At the PBE level, Li3 Pt3 Sn2 (space group No. 25) shows a density of 10.77 g/cm³, a mean distance to the nearest neighbour of 2.713 Å, a lattice constant a of 3.033 Å, a lattice constant b of 9.081 Å, a lattice constant c of 4.722 Å and a mean distance from the Li site to its first shell of neighbours of 2.762 Å.

Experimentally, unstrained Si3N4 (phase not stated) has a density of 3.2 g/cm³. According to PBEsol, willemite-II silicon nitride ((001) in-plane biaxial strain of -1.5%) has a density of 3.512 g/cm³, a mean distance to the nearest neighbour of 1.738 Å, a shortest distance from Si to its first shell of neighbours of 1.738 Å, a longest distance from Si to its first shell of neighbours of 1.742 Å and a strain normal to the (001) plane of 1.670 %.

According to PBE, IrRuGe2 (space group Pmc21) has a density of 11.96 g/cm³, a mean distance to the nearest neighbour of 2.500 Å, a lattice constant a of 3.096 Å, a lattice constant b of 6.610 Å, a lattice constant c of 5.948 Å and a mean distance from the Ru site to its 10 nearest neighbours of 2.737 Å.

According to PBE, TaAs (tantalum arsenide) (space group No. 187) has a density of 12.05 g/cm³, a mean distance to the nearest neighbour of 2.632 Å, a lattice constant a of 3.417 Å, a lattice constant c of 3.486 Å and a mean distance from the As site to its 6 nearest neighbours of 2.632 Å.